Simulation summary

formula & space group & functional & result \\
\hline
Cr2Mn3Al & P4/mmm & LDA & average volume per atom 11 Å3/atom \\
rhombohedral SbAlO$_{3}$ & R3m, rhombohedral & r²SCANh & computed E$_{gap}$ 4.3 eV \\
tetragonal CuHg$_{2}$GaSe$_{4}$ & I$\bar{4}$, tetragonal & HISS & computed E$_{gap}$ 0.9 eV \\
rhombohedral GaAl$_{2}$B$_{2}$N$_{5}$ & R3m, rhombohedral & PET-OMat-S (machine-learned potential) & C$_{44}$ 116.7 GPa; Voigt-Reuss-Hill Poisson ratio ν$_{VRH}$ 0.283; Vickers hardness H$_{V}$ from an empirical formula 16.90 GPa; polycrystalline P-wave velocity 9.656 km s⁻¹; polycrystalline transverse sound velocity 5.308 km s⁻¹; θ$_{D}$ from the mean sound velocity 846.8 K \\
trigonal YAlWO$_{6}$ & P312, trigonal & mBEEF & m$_{h}$* (harmonic average over directions) 1.921 mₑ \\
rhombohedral K$_{3}$Cu$_{3}$P$_{2}$ & R$\bar{3}$m, rhombohedral & r²SCAN & static ε$_{r}$ 11 \\
tetragonal SrLa$_{2}$Te$_{2}$F$_{4}$ & I4/mmm, tetragonal & r²SCAN & density ρ 6.046 g cm⁻³; mean nearest-neighbour distance 2.715 Å; a-axis lattice constant 4.244 Å; c-axis length 21.25 Å; average distance from the Te site to its 13 nearest neighbors 3.502 Å \\
triclinic Al$_{2}$In$_{2}$P$_{2}$AsSb & P1, triclinic & PET-OMat-S (machine-learned potential) & average volume per atom 26 Å3/atom \\